monoclinic Cs2Pm2PaSe6 in C2/m, No. 12 | r²SCAN+rVV10 | electron mass (at 16° from the normal to the bc plane) 1.1 m_e | electron mass (along b) 1.3 m_e | electron mass (at 16° from c) 1.8 m_e
hexagonal KZnSb in P-6m2, No. 187 | r²SCAN+rVV10 | electron mass (in the ab plane) 0.45 m_e | electron mass (along c) 0.53 m_e
rhombohedral AcMgSnBr in R-3m, No. 166 | r²SCAN+rVV10 | electron mass (in the ab plane) 0.42 m_e | electron mass (along c) 1.0 m_e
triclinic Na2AgPdCl6 in P1, No. 1 | DFT-r2SCAN | electron mass (at 20° from [1−11]) 0.95 m_e | electron mass (at 15° from the normal to the bc plane) 2.0 m_e | electron mass (at 3° from b) 3.0 m_e
C12H8Br2O in Ccc2 | r²SCAN+rVV10 | electron mass (along a) 2.1 m_e | electron mass (along c) 3.0 m_e | electron mass (along b) 13 m_e
triclinic C16H12N2O3 in P-1, No. 2 | r²SCAN+rVV10 | electron mass (at 20° from the normal to the ab plane) 1.8 m_e | electron mass (at 13° from a) 3.1 m_e | electron mass (at 21° from [1−10]) 6.0 m_e
orthorhombic CsCu2NbTe4 in Pna21, No. 33 | r²SCAN+rVV10 | electron mass (along c) 1.0 m_e | electron mass (along b) 5.2 m_e | electron mass (along a) 5.4 m_e
TlSrSBr in R3m | r²SCAN+rVV10 | electron mass (in the ab plane) 1.4 m_e | electron mass (along c) 2.3 m_e
triclinic MnFe3Nb8O24 in P1, No. 1 | r²SCAN+U | electron mass (at 4° from b) 3.6 m_e | electron mass (at 30° from the normal to the bc plane) 8.2 m_e | electron mass (at 11° from [101]) 17 m_e
orthorhombic La4Ti5O2S12 in Amm2, No. 38 | DFT-r2SCAN | electron mass (along a) 2.0 m_e | electron mass (along b) 4.0 m_e | electron mass (along c) 16 m_e
monoclinic NaPaTiO5 in C2/c, No. 15 | DFT-r2SCAN | electron mass (along c) 9.1 m_e
hexagonal ordered Rb0.5K0.5Se in P-62m, No. 189 | r²SCAN+rVV10 | electron mass (in the ab plane) 2.9 m_e | electron mass (along c) 0.14 m_e